At the LC-ωPBE level, a Si dangling bond (backed by two Si and one O) near the interface of SiO2 on Si(001) (1.2 Å into the Si from interface 1, total charge 0, reaction: Si• + H2O → Si-OH + H) (remark: one path at one site in one model; the released atom ends up bonded, not free; an end point may not be fully relaxed; more than one step, with one saddle converged; the path dips below its start; not checked against measurements) shows a forward barrier of 0.69 eV.